Computed values

r2SCAN with HSE06 band edges run on bixbyite indium(III) oxide, beryllium-for-indium substitution, site 24d at 0.28 0 0.25, in the growth that favours it most finished: formation energy (charge +3, Fermi level at VBM) = 0.78 eV, formation energy (charge +2, Fermi level at VBM) = 1.23 eV, formation energy (charge +1, Fermi level at VBM) = 2.10 eV, formation energy (charge 0, Fermi level at VBM) = 3.45 eV, formation energy (charge -1, Fermi level at VBM) = 4.82 eV
r²SCAN run on Hf4FeIr3 (I4/mmm), neutral Ir vacancy, site 4e at 0 0 0.25, Ir-rich finished: formation enthalpy = 1.66 eV